First-principles data

crystal & space group & case & functional & result \\
\hline
tetragonal Hf$_{7}$NbRh$_{2}$Zn$_{2}$ & I4/mmm, tetragonal & well-separated dopants & HISS & density of states within about 0.4 eV of the Fermi level 0.455 states/eV per atom \\
tetragonal Sc$_{2}$HfP$_{2}$ & P4/mbm, tetragonal & Cl substitutional on P, 1/16 substitution & HSE06 & density of states within about 0.4 eV of the Fermi level 0.549 states/eV per atom \\
rhombohedral Mg$_{2}$InN & R$\bar{3}$m, rhombohedral & neutral Mg-on-In antisite, 28 atoms per supercell & PBEsol & density of states within about 0.4 eV of the Fermi level 0.253 states/eV per atom \\
URuB4 & Cmmm & neutral B vacancy (site 2 of 3), 24-atom cell & PBEsol & density of states within about 0.4 eV of the Fermi level 0.932 states/eV per atom; spin polarisation near the Fermi level 23.36 %; net spin moment of the cell 2.759 μB; largest spin moment on one atom 0.581 μB \\
cubic HfCoNi$_{4}$ & F$\bar{4}$3m, cubic & neutral Ni vacancy, 24 atoms per supercell & PBEsol & density of states within about 0.4 eV of the Fermi level 1.307 states/eV per atom; spin polarisation near the Fermi level -50.60 %; net spin moment of the cell 9.094 μB; largest spin moment on one atom 1.556 μB \\
cubic TiTaCr$_{4}$ & F$\bar{4}$3m, cubic & Nb substitutional on Ti, 1/4 substitution & BEEF-vdW & density of states within about 0.4 eV of the Fermi level 0.894 states/eV per atom \\
A15 Ta$_{3}$Au & - & Mo substitutional on Ta, 1/24 substitution & r2SCAN & density of states within about 0.4 eV of the Fermi level 1.044 states/eV per atom \\
hexagonal Sr$_{3}$IrN$_{3}$ & P6$_{3}$/m, hexagonal & - & r2SCAN & density of states within about 0.4 eV of the Fermi level 0.585 states/eV per atom \\
monoclinic MnAl$_{11}$Au & Cm, monoclinic & - & r2SCAN & density of states within about 0.4 eV of the Fermi level 0.410 states/eV per atom \\
triclinic Pt$_{4}$Cu$_{5}$Ge & P$\bar{1}$, triclinic & - & vdW-DF3-opt1 & density of states within about 0.4 eV of the Fermi level 0.342 states/eV per atom \\
orthorhombic V$_{3}$Cr$_{5}$ & Cmmm, orthorhombic & neutral vanadium-on-Cr antisite (site 3 of 3), 32 atoms per supercell & r2SCAN & density of states within about 0.4 eV of the Fermi level 0.805 states/eV per atom \\
hexagonal Y$_{2}$Co$_{3}$Ge & P6$_{3}$/mmc, hexagonal & - & HSE06 & density of states within about 0.4 eV of the Fermi level 0.610 states/eV per atom \\
rhombohedral La$_{3}$CoBi & R$\bar{3}$m, rhombohedral & Si substitutional on Bi, 1/7 substitution & r2SCAN & density of states within about 0.4 eV of the Fermi level 0.837 states/eV per atom \\
orthorhombic MgZr$_{3}$ & Fmmm, orthorhombic & - & PBEsol & density of states within about 0.4 eV of the Fermi level 0.960 states/eV per atom; shear modulus (Hill average) 44.99 GPa; Young's modulus (Hill average) 114.9 GPa; Poisson's ratio (Hill average) 0.277; longitudinal speed of sound in a polycrystal 5.045 km/s; transverse speed of sound in a polycrystal 2.800 km/s \\
tetragonal La$_{2}$IrNi$_{4}$Sb$_{3}$ & P$\bar{4}$m2, tetragonal & neutral La vacancy, 30 atoms per supercell & HISS & density of states within about 0.4 eV of the Fermi level 0.592 states/eV per atom \\
A15 V$_{3}$Pt & Pm$\bar{3}$n, cubic & Al substitutional on Pt, 25% Al-doped & HSE06 & density of states within about 0.4 eV of the Fermi level 0.692 states/eV per atom \\